Fe2TeSe in R-3m; RPBE (remark: doubtful); calculated band-gap energy 0.00 eV
Sn$_4$KP$_3$O$_{12}$ in R3c, #161; PBEsol; ΔE$_f$ -1.92 eV/atom
VMn$_2$PO$_7$ in Cm, #8; r2SCAN (remark: doubtful: it includes the strain energy of another functional's geometry); enthalpy of mixing ΔH$_{mix}$ from the C2/m end members Mn$_2$V$_2$O$_7$ and Mn$_2$P$_2$O$_7$ -16.47 meV/atom
ordered ZnS$_{0.2}$Se$_{0.6}$Te$_{0.2}$ in Imm2, #44, neutral Zn-site vacancy (V$_{\mathrm{Zn}}$) (site 2 of 5), 30 atoms per supercell, pure elements as reference; PBE; defect formation enthalpy ΔH$_f$ 2.17 eV
Ge$_2$Sc$_3$BiSe$_4$Te$_4$ in Pmm2, #25; MACE-MPA-0 (machine-learned potential); ΔE$_f$ -0.79 eV/atom
Ti3CoNi4Si4 in Pm, neutral Ni vacancy (site 3 of 4), 24-atom cell, from the pure elements; MACE-MPA-0 (machine-learned potential); defect formation enthalpy ΔH$_f$ 1.66 eV
cubic PdSe$_2$, (001) surface, t$_{film}$ = 12.5 Å; PBEsol; near-Fermi-level density of states (DOS, window half-width ≈ 0.2 eV) 0.467 states/eV per atom
4H-Ba$_{0.5}$Sr$_{0.5}$MnO$_3$; WC (remark: not the ground state); largest on-site spin moment 2.425 μB
MgHgI4 in P21/m, neutral I vacancy (site 3 of 4), 24-atom cell; PBE+D3 (remark: doubtful); net spin magnetisation per cell 0.000 μB; largest on-site spin moment 0.000 μB
hexagonal YPdAl in P-62m, (10-10) surface, 12.4 Å film; PBE; mean nearest-neighbor separation 2.742 Å; distance between the top and bottom atomic planes of the slab 11.02 Å; minimum atomic pair distance r$_{min}$ 2.625 Å
ThAu in Cmcm; PBEsol; near-Fermi-level density of states (DOS, window half-width ≈ 0.4 eV) 0.979 states/eV per atom
ZrLi$_2$SiO$_5$ in P4/nmm, #129; MACE-MPA-0 (machine-learned potential); elastic modulus C$_{44}$ 62.66 GPa; highest Γ-point phonon frequency of the simulation cell 928.5 cm^-1; polycrystalline Poisson's ratio ν (Hill average) 0.283; polycrystalline longitudinal elastic wave velocity v$_l$ 7.643 km s⁻¹; transverse wave speed c$_T$ in a polycrystalline solid 4.206 km s⁻¹; Debye temperature from elastic constants 622.9 K